Computed values

Sn2S3Te (P3m1); PBE+D3(BJ); density of states within about 0.2 eV of the Fermi level: 0.375 states/eV per atom